electron-impact ion-pair formation from gas-phase WOI2 giving WI2⁺ and O⁻ by CCSD(T)//ωB97X-D3(BJ) (remark: not checked against measurements; some of this molecule's thresholds have a large triples correction) -> minimum energy thermochemically required for the reaction at 0 K 13.91 eV
reaction TiI* → Ti* + I* on Si/Ti-terminated C54-TiSi2(131) (axes a < b < c) by harmonic transition-state theory on optB88-vdW//rev-vdW-DF2 (remark: the same calculation in rev-vdW-DF2 missed its lab check on barriers) -> lg(k_fwd/s⁻¹) at 200 °C 4.9, lg(k_fwd/s⁻¹) at 300 °C 6.2, lg(k_fwd/s⁻¹) at 400 °C 7.1, log10(k_rev/s⁻¹) at 300 °C, per site at unit coverages 12.2
Ti3SiC2 (P63/mmc) by r2SCAN (remark: not checked against measurements) -> fraction of the total Fermi surface area in closed electron pockets 60 %, area fraction of open FS sheets 40 %
CH4* → CH3* + H* on Mo(110) at a CH3 precoverage of 7.1 nm⁻², supercell area of 1.12 nm² by RPBE//rev-vdW-DF2 (remark: the layer rearranges into a higher form than its reference, and a lower one may exist; the reactant is unbound in this method, so this means little) -> energy barrier for the surface reaction from the adsorbed initial state 1.60 eV
amorphous Al2O3 surface bearing 7.2 OH groups per nm², reaction O-H* + HfCp(OMe)3 → O-Hf(OMe)3* + CpH (HfCp(OMe)3 = (cyclopentadienyl)trimethoxohafnium), surface cell area 1.11 nm² by rev-vdW-DF2//r2SCAN+rVV10 (remark: not checked against measurements; one patch of a glass that a learned potential made; other bonds change too; the slab has a lower form) -> adsorbed-product state energy with respect to the isolated reactants -2.46 eV, overall reaction energy, separated reactants to separated products -1.84 eV, by-product desorption energy 0.62 eV
hydroxylated (0001) slab of hexagonal La2O3 (OH coverage: 10.0 nm⁻²), C atom (in C6H16HfN2; bonded to 2 H, N and C; one of 2 alike) of the adsorbed product of the step O-H* + O-Hf(NEtMe)3* → (O)2Hf(NEtMe)2* + HNEtMe (earlier: Hf(NEtMe)4 binds at O-H and loses NEtMe as HNEtMe), θ = 0.83 nm⁻² by r2SCAN on r2SCAN+rVV10 geometries (remark: one of several forms of this termination; the surface is metastable, as it has a lower form; the product may have lower forms) -> ground-state Bader charge of C 0.40 e, range (max − min) of C 1s shifts over like atoms in the initial-state approximation 0.15 eV
activated complex through which RuCl2(CO)3 and AlH3 exchange ligands in the gas phase to form RuHCl(CO)3 and AlH2Cl, step 2 of 2 on the singlet surface by ωB97X-D3(BJ) -> Al–Cl distance (bond formed in the reaction) 2.25 angstrom, Mayer bond order of the Al–Cl bond formed in the reaction 0.69
bare Si(100)-p(2×2) surface with asymmetric dimers, one impact of a neutral 50 eV Ar atom, incident at 75° from the normal, on a line that passes 1.56 Å from Si at the top and 1.55 Å from Si 0.7 Å below the top, slab at 0 K, depths below the host's highest atom, negative above it by r2SCAN molecular dynamics (remark: one trajectory, not a mean) -> instantaneous projectile kinetic energy (t = 132.9 fs) 43.87 eV
InGaZnO4 (amorphous, low density, 4.75 g/cm³), O atom (bonded to 2 Ga and 1 Zn; 1.61 Å from the defect) at an O vacancy holding two H (charge +2; as one H on metal and a hydroxyl; the missing O was bonded to 1 Ga and 2 Zn; nearest metals Ga at 1.8 Å, Zn at 2.5 Å, Zn at 2.8 Å, In at 3.1 Å and Ga at 3.7 Å) by r2SCAN (remark: such values missed their lab check; a learned potential made the glass) -> ¹⁷O QCC (C_Q) 3.91 MHz, quadrupole asymmetry parameter η 0.31
H-covered Ru(0001) (θ = 1 ML, fcc sites), surface Ru atom (bonded to H and 12 Ru; 2.1 Å below the adsorbate-free surface's top heavy atom; one of 3 alike) beside adsorbed atomic Cl, θ = 0.99 nm⁻² by PBEsol ΔSCF on r2SCAN+rVV10 geometries -> Ru 3d5/2 core-level binding energy (CLBE, Fermi-level reference, aligned to one measured peak) 280.07 eV, Ru 3d5/2 CLS relative to the substrate component 0.07 eV
tetragonal (P42/nmc) HfO2 with Al on 18.8% of the cation sites and compensating vacancies on 4.69% of the O sites, stress-free, one quasi-random Hf26Al6O61 cell by LDA (remark: not checked against measurements; the tetragonal cell is distorted, and is tetragonal only on average) -> pseudocubic lattice parameter, shortest axis 4.940 angstrom, intermediate edge length of the pseudocubic cell 4.998 angstrom, longest edge of the pseudocubic cell 5.080 angstrom
amorphous In-Ga-Zn oxide (In:Ga:Zn = 1:1:2), O atom (bonded to 1 In, 2 Ga and 1 Zn; 3.45 Å from the defect) at interstitial H (charge +1; as a hydroxyl; nearest metals Ga at 2.5 Å, Zn at 2.6 Å, Zn at 2.6 Å, Ga at 2.7 Å and In at 2.7 Å) by HSE06 on r2SCAN geometries (remark: such values missed their lab check; a learned potential made the glass) -> ¹⁷O QCC (C_Q) 3.46 MHz
cleavage of surface-bound PO into adsorbed O and P atoms on the Al-terminated (110) facet of γ-TiAl by harmonic transition-state theory on optB88-vdW//rev-vdW-DF2 (remark: the same calculation in rev-vdW-DF2 missed its lab check on barriers) -> lg(k_fwd/s⁻¹) at 200 °C 12.7, lg(k_fwd/s⁻¹) at 300 °C 12.7, lg(k_fwd/s⁻¹) at 400 °C 12.7, log10(k_rev/s⁻¹) at 300 °C, per site at unit coverages -4.9
carborundum (SiC) (P6_3mc, #186), Al_i at the Si-terminated core of the 90° Shockley partial of a basal-plane dislocation, 4H polytype, Burgers vector 1/3⟨1-100⟩, line along ⟨11-20⟩, glide plane (0001), core structure: glide set, with the double-period reconstruction, one defect per 12.3 Å of line by HSE06 on r2SCAN geometries (remark: the same calculation in r2SCAN missed its lab check in Si) -> binding energy to the dislocation (positive = attractive) for a mid-gap Fermi level, charge state +1 at the core and +3 in the bulk 1.77 eV, binding energy to the dislocation in charge state +3 (positive = attractive) 0.98 eV, binding energy to the dislocation in charge state +1 (positive = attractive) 2.98 eV, binding energy to the dislocation in charge state 0 (positive = attractive) 3.90 eV
monoclinic P21/c Hf0.5Zr0.5O2 with 6.25% cation-site B doping and 1.56% of O sites vacant for charge compensation, cell and ions relaxed to zero stress, single Hf15Zr15B2O63 SQS cell by r2SCAN (remark: not checked against measurements) -> pseudocubic lattice parameter, shortest axis 5.132 angstrom, intermediate edge length of the pseudocubic cell 5.171 angstrom, longest edge of the pseudocubic cell 5.330 angstrom
β-gallium sesquioxide (C2/m, #12), Si-for-Ga substitution, charge +1, at a 4-fold site of Ga, Cs symmetry, local vibrational mode: the 2nd highest of 4 by PBEsol at r2SCAN's lattice (remark: its lab check passed, but had no case like this) -> harmonic wavenumber 866 1/cm